Simulation summary

formula; symmetry; system; functional; result
NbZr2B4; Immm; on the lattice of Ti2NbB4; r2SCAN; "mean nearest-neighbour distance 2.010 Å; ⟨d⟩ from the Zr site to its 7 NNs 2.415 Å"
YZnAl; P63/mmc; on the lattice of YZnSn; r2SCAN; "mean nearest-neighbour distance 2.800 Å; ⟨d⟩ from the Al site to its 3 NNs 2.571 Å"
Zn2GdGe2; I4/mmm; on the lattice of GdCu2Ge2; PBEsol; "mean nearest-neighbour distance 2.532 Å; ⟨d⟩ from the Zn site to its 4 NNs 2.434 Å"
Hg3TeSe2; Cmc21; -3% uniaxial strain along [001], other dimensions held; r2SCAN; "mean nearest-neighbour distance 2.687 Å; min. Se–1NN distance 2.663 Å; longest center-to-vertex distance in the Se coordination polyhedron 2.669 Å"
W3TaSe8; Imm2; +1.5% uniaxial strain along [100], other dimensions held; r2SCAN+D3(BJ); "mean nearest-neighbour distance 2.539 Å; min. W–1NN distance 2.526 Å; longest center-to-vertex distance in the W coordination polyhedron 2.552 Å"
NbTlBa2O6; R-3; +1.6% uniaxial strain along [0001], other dimensions held; HSE06; "mean nearest-neighbour distance 2.174 Å; min. Nb–1NN distance 1.985 Å; longest center-to-vertex distance in the Nb coordination polyhedron 1.985 Å"
Sn4AgAuPtCo; Cm; on the lattice of CoNiAuAgSn4; PBEsol; "mean nearest-neighbour distance 2.589 Å; ⟨d⟩ from the Pt site to its 8 NNs 2.684 Å"
Mg3S2Te; P-3m1; -3% uniaxial strain along [11-20], other dimensions held; HSE06; "mean nearest-neighbour distance 2.665 Å; min. Mg–1NN distance 2.609 Å; longest center-to-vertex distance in the Mg coordination polyhedron 2.852 Å"